Calculated properties

We ran a mean-field microkinetic model on r2SCAN+rVV10//rev-vdW-DF2 (worse than guessing on published processes) on the Ti(N(CH3)2)4/Si3H8 thermal ALD process for TiSi2 on Si-terminated TiSi2(111) (C54 phase) (doses: 10 Pa for 2 s then 100 Pa for 10 s, with 5 s purges) (remark: this model missed its lab check; growth from the precursor alone may be false; the model has no sink for the precursor's carbon, so any that stays limits growth; saturation is unsure, as dense layers rebuild the surface; no growth of TiSi2, with solid SiC favoured; that may be false, as this functional puts deposition too far uphill) and found that its net Si growth per cycle (100 °C) is 0.0063 atoms/nm², its net Si growth per cycle (200 °C) is 0.00 atoms/nm² and its net Ti growth per cycle (200 °C) is 0.00 atoms/nm².